## Na2ZrTeO6 in R-3, substitutional In impurity at the Zr site, sublattice concentration 1/4
r2SCAN results
a-axis lattice constant: 5.531 Å
cell parameter along the c axis: 13.65 Å
mean dopant-site bond length (CN = 6): 2.137 Å
volume change per atom: 0.663 %

## Ba2TiSnO6 in P4/mmm
PBEsol results
modulus of rigidity (Hill average): 105.8 GPa
Young's modulus E in the Hill approximation: 261.7 GPa
elastic stiffness c11: 312.3 GPa
elastic stiffness c12: 89.90 GPa
elastic stiffness c13: 98.64 GPa
elastic stiffness c33: 294.3 GPa